HfO2 (Pca21), N on O's site next to Ta on Hf's site, charge +1, spin 1/2, on the O site with 3 Hf at a mean 2.10 Å, about C1 symmetry, nucleus: Ta with 1 N at 2.00 Å and 6 O at 2.02 to 2.15 Å, part of the defect, 2.0 Å from the atom with the most spin
functional: r2SCAN on HSE06 geometries
remark: transition-metal guests' couplings missed their lab check; the electron may be partly the host's own; the isotropic part lacks core polarization; in a test radical the isotropic part was over 25% off the all-electron value
axial ¹⁸¹Ta hyperfine coupling b (A∥ = a + 2b): 2.09 MHz